OH-terminated amorphous Al$_2$O$_3$ (7.2 OH nm⁻²), MoO2Cl2 adsorbed on a full inhibitor layer of methanethiol (bound by MeSH + OH* → CH3S* + H2O; 4.5 per nm²), less one molecule per cell,, cell footprint 1.11 nm²
functional: rev-vdW-DF2//r2SCAN+rVV10
remark: not checked against measurements; includes a rearrangement of the surface; one patch of a glass that a learned potential made; the slab has a lower form
molecular adsorption energy, E(surface + molecule) − E(surface) − E(molecule): -1.20 eV

bare TiN(100) surface, MoO2Br2 adsorbed on a full inhibitor layer of butanethiol (bound by BuSH → C4H9S* + ½ H2; 5.6 per nm²), less one molecule per cell,, cell footprint 1.78 nm²
functional: r2SCAN+rVV10
remark: not checked against measurements; it binds more strongly between the inhibitors; its electronic state is in doubt; the reference layer relaxed to a lower form
molecular adsorption energy, E(surface + molecule) − E(surface) − E(molecule): -0.48 eV

clean Cu(111) surface, HfCl4 adsorbed on a full inhibitor layer of 1-hexyne (bound by BuCCH → C6H9* + ½ H2; 6.1 per nm²), less one molecule per cell,, cell footprint 1.48 nm²
functional: rev-vdW-DF2//r2SCAN+rVV10
remark: not checked against measurements; the adsorbed precursor has a lower state, perhaps behind a barrier
molecular adsorption energy, E(surface + molecule) − E(surface) − E(molecule): -0.47 eV

OH-terminated amorphous HfO$_2$ (6.7 OH nm⁻²), tetrakis(dimethylamido)hafnium adsorbed on a full inhibitor layer of acetic acid (bound by AcOH + OH* → C2H3O2* + H2O; 6.7 per nm²), cell footprint 1.19 nm²
functional: rev-vdW-DF2//r2SCAN+rVV10
remark: not checked against measurements; one patch of a glass that a learned potential made
molecular adsorption energy, E(surface + molecule) − E(surface) − E(molecule): -0.87 eV

amorphous Si3N4 with 4.3 NH2 and 4.3 NH per nm², tricarbonyl(trimethylenemethane)ruthenium adsorbed on a full inhibitor layer of acetylacetone (enol) (bound by Hacac + NH2* → C5H7O2* + NH3; 3.4 per nm²), 1.16 nm² cell
functional: ωB97M-V//r2SCAN+rVV10
remark: not checked against measurements; one patch of a glass that a learned potential made; the slab has a lower form
molecular adsorption energy, E(surface + molecule) − E(surface) − E(molecule): -0.53 eV

hydroxylated m-ZrO$_2$($\bar{1}$11) surface (4.5 bridging OH/nm²), tetrakis(dimethylamido)zirconium adsorbed on a full inhibitor layer of bis(dimethylamino)dimethylsilane (bound by SiMe2(NMe2)2 + H* → SiC4H12N* + C2H7N; 2.3 per nm²), cell footprint 1.33 nm²
functional: optB88-vdW//r2SCAN+rVV10
remark: not checked against measurements; the reference layer relaxed to a lower form
molecular adsorption energy, E(surface + molecule) − E(surface) − E(molecule): -0.82 eV

methyl-terminated amorphous SiO$_2$ with residual OH (2.8 Si-CH$_3$ and 1.4 OH per nm²), a model of SiOCH, bis(ethylcyclopentadienyl)ruthenium adsorbed on a full inhibitor layer of butanoic acid (bound by nPrCOOH + OH* → C4H7O2* + H2O; 0.7 per nm²), cell footprint 1.45 nm²
functional: optB88-vdW//r2SCAN+rVV10
remark: not checked against measurements; one patch of a glass that a learned potential made; the slab may have a lower form
molecular adsorption energy, E(surface + molecule) − E(surface) − E(molecule): -0.91 eV

clean Mo(110) surface, hexafluoroacetylacetone (enol) adsorbed, cell footprint 1.12 nm²
functional: RPBE//r2SCAN+rVV10
remark: not checked against measurements
molecular adsorption energy, E(surface + molecule) − E(surface) − E(molecule): -1.05 eV

clean W(110) surface, tetraisopropoxohafnium adsorbed on a full inhibitor layer of acetic acid (bound by AcOH → C2H3O2* + ½ H2; 7.4 per nm²), cell footprint 1.48 nm²
functional: rev-vdW-DF2//r2SCAN+rVV10
remark: not checked against measurements
molecular adsorption energy, E(surface + molecule) − E(surface) − E(molecule): -0.75 eV

clean Ru(0001) surface, methoxo(methyl)bis(methylcyclopentadienyl)hafnium adsorbed, cell footprint 1.01 nm²
functional: rev-vdW-DF2//r2SCAN+rVV10
remark: this method missed its lab check on desorption; crowded by its periodic images; the adsorbed molecule has a nearly broken bond
molecular adsorption energy, E(surface + molecule) − E(surface) − E(molecule): -1.85 eV

bare cubic TaN(100), distorted, HfI4 adsorbed, 1.54 nm² cell
functional: optB88-vdW//r2SCAN+rVV10
remark: not checked against measurements; a structure isn't fully relaxed; its electronic state is in doubt; the ideal slab's distortion is peculiar to this cell
molecular adsorption energy, E(surface + molecule) − E(surface) − E(molecule): -4.07 eV

amorphous WO$_3$ with 4.1 OH/nm² (model of the native oxide on W), dimethylbis(methylcyclopentadienyl)hafnium adsorbed, cell footprint 1.46 nm²
functional: rev-vdW-DF2//r2SCAN+rVV10
remark: not checked against measurements; one patch of a glass that a learned potential made
molecular adsorption energy, E(surface + molecule) − E(surface) − E(molecule): -0.87 eV

OH-terminated amorphous TiO$_2$ (4.1 OH nm⁻²), tetrakis(dimethylamido)hafnium adsorbed on a full inhibitor layer of pyridine (bound by pyridine + H* → C5H6N*; 1.4 per nm²), cell footprint 1.46 nm²
functional: r2SCAN+rVV10
remark: not checked against measurements; one patch of a glass that a learned potential made; the reference layer relaxed to a lower form
molecular adsorption energy, E(surface + molecule) − E(surface) − E(molecule): -1.87 eV

clean Co(0001) surface, (cyclopentadienyl)trimethoxohafnium adsorbed, cell footprint 0.84 nm²
functional: rev-vdW-DF2//r2SCAN+rVV10
remark: this method missed its lab check on desorption; crowded by its periodic images
molecular adsorption energy, E(surface + molecule) − E(surface) − E(molecule): -1.53 eV

amorphous Ta2O5 with 4.7 OH per nm², HfCl4 adsorbed on a full inhibitor layer of butanethiol (bound by BuSH + OH* → C4H9S* + H2O; 3.1 per nm²), less one molecule per cell,, 1.27 nm² cell
functional: rev-vdW-DF2//r2SCAN+rVV10
remark: not checked against measurements; includes a rearrangement of the surface; one patch of a glass that a learned potential made; the slab has a lower form
molecular adsorption energy, E(surface + molecule) − E(surface) − E(molecule): -1.57 eV

AlN(0001) surface terminated by NH$_2$ on three quarters of the top Al and by NH$_3$ on the remaining quarter, RuO4 adsorbed, cell footprint 1.00 nm²
functional: HSE06-D3(BJ)//r2SCAN+rVV10
remark: not checked against measurements; the polar slab has an unscreened field
molecular adsorption energy, E(surface + molecule) − E(surface) − E(molecule): -0.43 eV

Si(100)-(2×1):H with one H per dimer atom, MoO2Br2 adsorbed, cell footprint 1.18 nm²
functional: HSE06-D3(BJ)//r2SCAN+rVV10
remark: not checked against measurements
molecular adsorption energy, E(surface + molecule) − E(surface) − E(molecule): -0.72 eV